Calculated properties

Calculations on Al₂MnV (F4̄3m, no. 216) (under uniaxial strain of -3% in the [110] direction, other dimensions fixed) with PBEsol yield a theoretical band gap of 0.17 eV.